Computed values

compound  symmetry  case  functional  result
Pd2Ag3Au4  C2/m  -  r²SCAN  colour CIELAB (L*) 79; colour CIELAB (a*) 2; colour CIELAB (b*) 5; colour CIELAB (C*) 5
Rb3Sr3IrO8  R-3m  -  r²SCAN  resistivity times mean free path along worst axis 87.4 ×10⁻¹⁶ Ω m²; spin polarisation of current 100 %
Co2Ir  Immm  193Ir Mössbauer spectrum  r²SCAN  isomer shift against Ir metal (Ir) 0.64 mm/s
tetragonal BaNiCuAs₂  I4̄m2  -  r²SCAN  nearest neighbours (Cu–As) 2.39 Å; nearest neighbours (Ni–As) 2.39 Å; nearest neighbours (Ba–As) 3.43 Å
Y6VO12  R-3  -  r²SCAN  formation energy -3.5 eV/atom
Mg5HfPt6  Cmmm  -  r²SCAN  formation energy -1.0 eV/atom
triclinic C₁₄H₁₄O₃  P1̄  -  r2SCAN+rVV10  bulk modulus 14 GPa
orthorhombic Rb₂VAs₂  Ibam  -  r2SCAN+rVV10 shifted to the HSE06 gap  calculated onset above band gap 0.00 eV; onset of direct absorption at 10 per μm 0.82 eV; direct absorption at 589 nm 3.1 per μm; efficiency of an ideal solar cell 0.5 μm thick by direct absorption 24.0 %
FeB-type ThSi  -  -  r²SCAN  reflectance (450 nm) 49 %; reflectance (550 nm) 57 %; reflectance (633 nm) 57 %; reflectance (650 nm) 58 %
orthorhombic ordered Ba₀.₅Ca₀.₅RhIn₂  Amm2  -  r²SCAN  bulk modulus 57 GPa
NbW2Se2S4  R3m  -  r2SCAN+rVV10  sizes of spin moments (with spin-orbit coupling, Nb) 0.00 μB
orthorhombic Ca₄BiSbS  Cmcm  -  r2SCAN+rVV10  energy above hull 81 meV/atom; cohesive energy 3.91 eV/atom; density 4.00 g/cm³; formation energy with spin-orbit coupling -1.430 eV/atom